Calculated properties

| compound | space group | system | functional | remark | result |
|---|---|---|---|---|---|
| α-SiO2(0001) (quartz) bearing 9.7 geminal Si-OH groups per nm² | - | ordered monolayer of the aminosilane C10H12F5NSi (O-H* + R-SiMe2(NMe2) → O-SiMe2R* + HNMe2, R = pentafluorophenyl), packing density 3.25 molecules/nm², 2 per supercell | rev-vdW-DF2 | this kind of calculation missed its lab check; such tilts were far too large; includes a rearrangement of the surface | mean polar angle of the tail axes w.r.t. the surface normal 27 degrees |
| Ge(110), with one H on each top Ge atom | - | etch step Br2(g) → Br (held as an anion, near the surface but with no covalent bond to it) + Br (on the site's own Ge and its neighbour Ge), with the surface's Ge-Ge (the named bond) parted (the first reaction of Br2 near the Ge-Ge chain bond of (*Ge)(*GeH)2GeBr), 1.36 nm² cell | transition-state theory on HSE06-D3(BJ)//r2SCAN+rVV10 with a ωB97M-V cluster correction | r2SCAN+rVV10 missed its lab check on barriers; a lower path may exist; another bond may react more easily | log10 r (r in s⁻¹ per free site) from the gas phase at 1 Torr, 25 °C -16.5; log10 r (r in s⁻¹ per free site) from the gas phase at 1 Torr, 250 °C -8.5; log10 r (r in s⁻¹ per free site) from the gas phase at 1 Torr, 600 °C -4.2; log10 of the first-order rate constant in s⁻¹ for reaction of the adsorbed reactant at 25 °C -10.2; log10 of the first-order rate constant in s⁻¹ for reaction of the adsorbed reactant at 250 °C -0.5; log10 of the first-order rate constant in s⁻¹ for reaction of the adsorbed reactant at 600 °C 4.7 |
| anatase TiO2 (I41/amd) doped with Cl on 0.781% of the O sites (4.6×10²⁰ cm⁻³) | - | neutral-dopant supercell, cell held at the pristine r2SCAN lattice, mirror-only site symmetry, spin-orbit coupling omitted | r2SCAN | the same calculation in HSE06 missed its lab check; another form is close in energy, and other methods may prefer it | rigid-band electron optical effective mass of the undoped host at equal carrier density 0.771 m₀; unscreened plasma energy of the undoped host in the rigid-band approximation at the same electron concentration 0.904 eV |
| lone cobalt adatom on a pseudomorphic Ru monolayer film on Pt(111) | - | - | PBEsol | the same calculation in r2SCAN+rVV10 missed its lab check on metal adatoms; the added element's arrangement is assumed | adsorption energy referenced to the isolated gas-phase atom (negative if bound) -5.557 eV |
| (2×1) Si(100) with one hydrogen atom chemisorbed on each atom of the surface dimers | - | etch step I2(g) → I (held as an anion, near the surface but with no covalent bond to it) + I (on a further Si), with the surface's Si-Si parted, and Si-H formed (the first reaction of I2 near the Si-Si back bond of (*Si)SiI3; once the site has reacted with 2 HI), 1.18 nm² slab model | r2SCAN+rVV10 | not checked against measurements | binding energy of the reactant to the surface (negative if bound) -0.51 eV; energy of reaction (infinitely separated reactants to product) 0.11 eV |
| non-crystalline Si4O5N2 | - | reaction Si-N + H2 → Si-H + H-N of one molecule with one Si-N bond, at the transition state, for one typical 1.73 Å Si–N bond, with the attacked Si bonded to 2 O and 2 N and the leaving N to 3 Si at 131° and 131° to the bond | r2SCAN+rVV10 | a learned potential made the glass; the attacked bond doesn't fully break; a higher saddle may lie on the way | atoms-in-molecules (AIM) charge on the Si undergoing attack 3.16 e; net Bader charge on the departing N -2.07 e; partial charge (Bader) on the attacking H of the molecule -0.63 e; Bader charge of the transferred hydrogen 0.42 e |
| diffusion of the pair of substitutional Mg and a vacancy on Si sites along the (114)[1-10] symmetric tilt grain boundary in C11b WSi2 | - | - | r2SCAN | not checked against measurements | migration barrier along [1-10] 2.58 eV; migration barrier along [22-1] 4.51 eV; minimum migration barrier over directions, relative to the bulk value 1.73 eV |
| reaction Ru(tmm)(CO)3* + O* → Ru(CO)3* + CH2C(CH2)CH2O* on Ru(10-11) | - | tmm: trimethylenemethane | optB88-vdW//rev-vdW-DF2 | this method puts whole depositions too far uphill; a ligand is bound by another atom than usual | reaction energy for separately adsorbed reactants and products 0.49 eV |
| one Mg atom on free-standing pristine monolayer InSe | - | - | RPBE on r2SCAN+rVV10 geometries | not checked against measurements; may not be converged; a lower state that displaces an atom of the sheet isn't counted | through-plane migration barrier across the sheet from the deepest site 1.13 eV |
| amorphous GaZnO_x (Ga/Zn = 5/1) | - | metal atom (of those within 4 Å) whose 1s level changes most at interstitial H (charge +1) | LAK on r2SCAN geometries | such values missed their lab check; a learned potential made the glass; some sites include a lasting rearrangement of the glass | mean magnitude of the ⁷¹Ga quadrupole coupling constant C_Q over the 5 sites bonded to 5 O 17.6 MHz |
| magnesium and silicon co-doped zinc blende Al0.75Sc0.25N, 2.08 at.% Mg and 2.08 at.% Si on the cation sublattice | - | unstressed, disorder represented by a single Al34Sc12SiMgN48 quasirandom cell | r2SCAN+rVV10 | - | average Bader charge per Al atom 2.48 e; average Bader charge per Sc atom 1.86 e; average Bader charge per Mg atom 1.68 e; average Bader charge per Si atom 3.12 e; average Bader charge per N atom -2.33 e |
| hexagonal TaN | P-6m2 | cleavage fracture on a (10-10) plane decorated with F_N substitutional defects, WC-type structure, 2.95 F per nm² or 1 per 4 primitive surface cells, neutral cell, cleaved between planes 1.70 Å apart, N-terminated on one side and Ta-terminated on the other | PBEsol on rescaled r2SCAN geometries | not checked against measurements; may be of another magnetic state | change in rigid work of separation per F atom relative to the pure crystal -5.35 eV; peak cohesive stress in unrelaxed cleavage, approximated by the stress at r2SCAN's peak-stress opening 46.3 GPa; relative change in peak traction compared with the pure crystal, estimated at the r2SCAN peak opening -26.5 % |
| O vacancy near the interface of ZrO2/SiO2 on the (001) surface of Si | - | 4.7 Å into the amorphous ZrO2 from interface 3, the second interface of SiO2 with ZrO2, at a site bonded to 3 Zr, Fermi level at the VBM of Si, against O2 molecules | r2SCAN | one site in one model; not checked against measurements | formation energy of the +1 charge state 6.23 eV; formation energy of the 0 charge state 6.55 eV |
| non-crystalline In–Ga–Zn oxide with [In]:[Ga]:[Zn] = 1:4:1 | - | O atom (bonded to 1 In and 2 Ga; 3.94 Å from the defect) at interstitial H (charge -1; as H on metal; nearest metals In at 1.9 Å, In at 2.1 Å, Ga at 2.8 Å, In at 3.0 Å and Ga at 3.0 Å) | r2SCAN | such values missed their lab check; a learned potential made the glass; usually not the lowest form at this charge | C_Q(¹⁷O) 6.01 MHz; EFG tensor asymmetry 0.24 |
| zinc-blende CdS | F-43m | manganese at the cadmium position (MnCd), chemical potentials referenced to the elemental phases | r2SCAN with HSE06 band edges | not checked against measurements | formation energy with the Fermi level at midgap -0.67 eV; thermodynamically stable charge state at E_F = E_VBM + E_g/2 0.00 e |
| orthorhombic ordered Mg0.5Zn0.5O | Pmc21 | scandium at the zinc position (ScZn), ordered alloy | r2SCAN with HSE06 band edges | a further charge may be stable; this method missed its lab check | upper limit of the stable charge-state range 1 e; lower end of the stable charge-state range 0.00 e |